DFT results

When a single Rh adatom on 0.25 ML N/Rh(111) is calculated with GGA-PBEsol (remark: the added element's arrangement is assumed), the d_TS(ad–N), shortest, lowest-barrier hop is 1.86 Å, the perpendicular height at the transition state for the most favourable hop, referenced to the clean surface's highest atom is 1.02 Å, the Bader charge at the transition state for the most favourable hop is 0.53 e and the unsigned Hirshfeld spin moment of the adatom in the transition state for the easiest hop is 0.00 μ_B.

When an adsorbed Hf monomer on the clean (0001) surface of beta-Si₃N₄ is calculated with r²SCAN+rVV10 (remark: a lower site may have been missed; the surface is metastable, as it has a lower form), the d_TS(ad–N), shortest, lowest-barrier hop is 1.89 Å, the perpendicular height at the transition state for the most favourable hop, referenced to the clean surface's highest atom is 1.27 Å, the Bader charge at the transition state for the most favourable hop is 1.37 e and the unsigned Hirshfeld spin moment of the adatom in the transition state for the easiest hop is 0.65 μ_B.

When one adsorbed Nb atom on the bare (100) surface of ZrN is calculated with r²SCAN+rVV10 (remark: the program warned about an electronic state), the d(ad–N), shortest, most stable site is 1.97 Å, the elevation above the unadsorbed surface's outermost atom at the energetically lowest site is 1.82 Å, the net Bader charge at the lowest-energy adsorption site is -0.21 e and the adatom local spin magnetic moment, magnitude, by Hirshfeld analysis at the energetically most favourable site is 0.00 μ_B.

When one adsorbed Hf atom on the bare (101̄0) surface of AlN is calculated with r²SCAN+rVV10, the d_TS(ad–N), shortest, lowest-barrier hop is 1.92 Å, the perpendicular height at the transition state for the most favourable hop, referenced to the clean surface's highest atom is 1.79 Å, the Bader charge at the transition state for the most favourable hop is 0.65 e and the unsigned Hirshfeld spin moment of the adatom in the transition state for the easiest hop is 0.69 μ_B.